Task: estimate the HSE06 hybrid DFT result for a (101)-oriented copper aluminum selenide surface in P4₂/m, tetragonal (8.3 Å film).
Answer: computed lowest direct band-gap energy E_dir 3.426 eV
Experimentally, bulk CuAlSe2 (chalcopyrite, I-42d) has a band gap of 2.67 eV (298 K).

Task: estimate the r2SCAN meta-GGA result for the (010) surface of SrAg2Te2 in C2/c (8.8 Å film).
Answer: computed band gap E_g 1.61 eV